CdPb5Se3S3 in P4/mmm by PET-MAD-S 1.6 (machine-learned potential) => formation energy -0.67 eV per atom
AgPbTeF in P4/nmm by DFT-PBEsol (remark: without LO-TO splitting) => highest-frequency Γ mode without LO–TO splitting 225 cm^-1
InSbTe3 in Cmc21 by vdW-DF-C09 (remark: doubtful: it includes the strain energy of another functional's geometry) => formation energy -0.19 eV per atom
CdBi2S4 in R-3m by r2SCAN+rVV10 => calculated minimum direct energy gap 1.193 eV
Be2ZnSSe2 in Cmc21 by DFT-r2SCAN => formation energy -0.97 eV per atom
Cu4Co3Ti3 in P3m1 by EAM (force field) (remark: doubtful: it relaxed to a cell whose proportions differ from the given one's by over 8%; without LO-TO splitting) => highest-frequency Γ mode without LO–TO splitting 302 cm^-1
NbWMn2 in Fm-3m by MACE-MPA-0 (machine-learned potential) (remark: without LO-TO splitting) => highest-frequency Γ mode without LO–TO splitting 268 cm^-1
Cu2La3Ge4 in C2/m, under uniaxial strain of -1.2% in the [100] direction by MACE-MPA-0 (machine-learned potential) => E_strained − E_unstrained 1.034 meV per atom, uniaxial normal stress (compression negative) -1.214 GPa
Pd2Si in P-62m, -3% biaxial strain in the (11-20) plane, other dimensions held by DFT (LDA) => calculated E_g 0.00 eV; vs lab value: unstrained Pd2Si (P-62m): band gap = 0 eV (a metal, no gap)
AlPtMg2 in P63/mmc by PET-OMat-S (machine-learned potential) => volume 18.0 Å3/atom
AgK2Cs3Sb2 in R-3m, -3.6% isotropic strain within the (10-10) plane by DFT-HSE06 => electron effective mass m* 0.20 mₑ
Bi2SbS4 in Imma, under uniaxial strain of +2% in the [100] direction by DFT-r2SCAN => average DOS within approximately ±0.4 eV of the Fermi level 0.334 states/eV per atom